[GGA-PBE] ScSb3Se2Te4, Sn substituting for Sb (site 2 of 3) in a sheet, 1 in 6: lattice parameter a = 4.154 angstrom, lattice parameter b = 7.377 angstrom, distance between the outermost atomic planes = 7.067 angstrom, average distance from the dopant site to its 6 nearest neighbors = 2.983 angstrom, relative variation of the area per atom = 0.057 %
[vdW-DF-C09] scandium(III) chloride (ScCl₃) [R3̄, No. 148], two-dimensional (2D) nanosheet, 3 monolayers: E_vac − E_CBM = 4.23 eV